{"formula": "Na2TlPO4", "sg": "I-42m", "xc": "SevenNet-l3i5 (machine-learned potential)", "GH [GPa]": 16.57, "aggregate Young's modulus Y (VRH) [GPa]": 44.53, "c11 [GPa]": 91.65, "c12 [GPa]": 33.32, "c13 [GPa]": 39.48, "c33 [GPa]": 46.42}
{"formula": "LiCu2TaSe2S2", "sg": "P2", "xc": "DFT-PBEsol", "GH [GPa]": 14.04, "aggregate Young's modulus Y (VRH) [GPa]": 35.48, "highest phonon frequency at q = 0 for the cell used in the calculation [cm-1]": 423.5, "ΔH_mix relative to LiCu2TaSe4 (P-42m) and LiCu2TaS4 (P-42m) [meV/atom]": -3.596, "ν_VRH": 0.263, "polycrystalline longitudinal sound velocity [km s⁻¹]": 3.014}